Computed values

β-Ga2O3, Si_i, q = +4, n_def = 1 × 10²⁰ cm⁻³, no scattering by free carriers / r²SCAN + T-matrix and Boltzmann transport (remark: this method missed its lab check on dopants that give free carriers; the defect's scattering is probably a little low; rough, as a distortion around the defect is nearly unstable) / mean phonon-defect scattering rate from the force-constant change alone (1.5 THz): 200 ns⁻¹ / mean phonon-defect scattering rate from the force-constant change alone (2 THz): 200 ns⁻¹ / mean phonon-defect scattering rate from the force-constant change alone (3 THz): 320 ns⁻¹ / mean phonon-defect scattering rate from the force-constant change alone (4 THz): 230 ns⁻¹ / mean phonon-defect scattering rate from the force-constant change alone (6 THz): 220 ns⁻¹
V on Zr's site in amorphous Zr41Si11N48, mean over sites / PBEsol on r²SCAN geometries (remark: not checked against measurements; a learned potential made the glass; sites were chosen for an easy hop of the host's atom) / binding energy to a neighbouring Zr vacancy (positive if they attract): 0.02 eV / barrier to hop into a neighbouring Zr vacancy: 1.69 eV / activation energy of the vacancy hop relative to Zr's own (barrier difference less binding): -0.37 eV
reaction CH3* → CH2* + H* on Si-terminated CoSi2(111) precovered with 5.4 CH3 per nm², lateral cell area: 1.12 nm² / RPBE//rev-vdW-DF2 (remark: the surface itself rearranges; counts from the reactant's rearranged layer) / reverse activation barrier from the separately adsorbed products: 0.66 eV / energy of the transition state less that on the clean surface, both relative to the gas: 0.11 eV
GaN, Ca_Ga–Mn_Ga center, charge 0, spin 3/2, about Cs symmetry, nucleus: Ga with 4 N at 1.93 to 1.95 Å, 3.23 Å from the atom with the most spin, mean of 2 alike / DD-PBE0 on HSE06 geometries (remark: the sign means little, as η is near 1) / quadrupole coupling eQVzz/h of ⁶⁹Ga: 4.27 MHz
the aqueous cleavage of the Si-O bond of SiF3-OAl(OH)2(H2O) (a cluster model of a silicate of Al) by HF with H3O⁺, 3 further explicit waters, etchant at 1 mol/L, its parts already together, associative path / ωB97M-V/C-PCM//B3LYP-D4 (remark: this method missed its lab check; the metal has fewer neighbors than in many solids, so may react far more easily than its film; the metal may hold too few waters; forms with a further bridge, which can be much lower, were left out) / Gibbs energy barrier at 25 °C (largest rise from the reactants or any minimum reached first): 42.8 kJ/mol / log10 of the Eyring rate per bond in s⁻¹ (25 °C, 1 mol/L of preassociated etchant): 5.3
GaP, Re_Ga, total magnetic moment 1 μB for q = +1 and 0 μB for q = 0 / DD-r²SCAN / transition level above valence band (+1/0): 0.42 eV / transition level below conduction band (+1/0): 1.93 eV
amorphous In-Zn mixed oxide with a molar In-to-Zn ratio of 1:2, O atom (neighbours Zn at 2.02 Å (which has 4 O), Zn at 2.04 Å (4 O), In at 2.09 Å (5 O), In at 2.16 Å (6 O)), pristine, quenched model 1, 1 eV broadening, energies calibrated against the measured ZnO peak / LAK with a full core hole on r²SCAN geometries (remark: not checked against measurements; a learned potential made the glass) / peak cross-section of the O K-edge absorption (1st of 3 peaks): 1.21 Mb / peak cross-section of the O K-edge absorption (2nd of 3 peaks): 0.88 Mb / peak cross-section of the O K-edge absorption (3rd of 3 peaks): 0.39 Mb
reaction CH3OH* → CH2OH* + H* on Ru(10-15) precovered with 0.6 p-cymene per nm², 1.69 nm² cell, cymene: p-cymene / optB88-vdW//rev-vdW-DF2 (remark: the same calculation in rev-vdW-DF2 missed its lab check on clean surfaces' barriers; the search may have missed a lower arrangement of the layer; any barrier to entering the layer is left out) / energy of the transition state relative to the gas-phase reactant: -0.49 eV
isolated Sb adatom at the B-type step (triangular microfacet) on Pt(111) / transition-state theory on r²SCAN+rVV10 with PBEsol's prefactor (remark: this method missed its lab check on barriers; the slab's magnetism may be an artefact) / rate per path of descending the step by a hop (25 °C): 29 s⁻¹ / rate per path of descending the step by a hop (100 °C): 4400 s⁻¹ / rate per path of descending the step by a hop (250 °C): 1.4e+06 s⁻¹ / rate per path of descending the step by a hop (400 °C): 3.3e+07 s⁻¹
C on Si's site near the interface of nitrided SiO2 on the polar faces of 4H-SiC, nitrided SiO2/4H-SiC interface 1 (Si face, (0001)), 3.2 Å into the 4H-SiC / TASK (remark: one site in one model; shallow levels aren't counted) / stable charge with the Fermi level at the VBM of 4H-SiC: 1 e / stable charge with the Fermi level at the CBM of 4H-SiC: -1 e
HfZrO4 (Pc), C_O–La_Hf center, polar orthorhombic phase, Hf and Zr in alternate (001) planes, charge +1, at a 4-fold site of O, C1 symmetry, local vibrational mode: the only one / r2SCAN / share of the mode's kinetic energy (on the defect's C): 0.66 / share of the mode's kinetic energy (on an O 1.50 Å from the defect's C): 0.17 / share of the mode's kinetic energy (on an O 1.49 Å from the defect's C): 0.14
a free-standing (001) film of 6 cation layers cut from monoclinic (P21/c) Hf0.5Zr0.5O2, Hf and Zr in alternate planes, 2×1 cell, bare, doped with 1 Zn for Hf and 1 O vacancy per 53 Å² cell, dopants in the outermost cation layer at the face with the lower vacuum level before doping / r²SCAN+rVV10 (remark: not checked against measurements) / mean effective coordination number of Zn: 3.3 / mean bond length of Zn: 1.943 Å / mean Bader charge of Zn: 1.29 e / shortest distance from Zn to O vacancy: 3.04 Å / mean change in the bond vectors far from the dopants: 0.01 Å